DFT results

- bare (111)-oriented copper surface, surface Cu atom (bonded to 9 Cu, and to N of the adsorbate; 0.1 Å above the adsorbate-free surface's top heavy atom; one of 2 alike) beside intact adsorbed MeNHNH2, coverage = 1.14/nm2: r²SCAN on r²SCAN+rVV10 geometries ground-state q_Bader(Cu) 0.14 e, final-state Bader charge of Cu, including the core-hole charge 0.64 e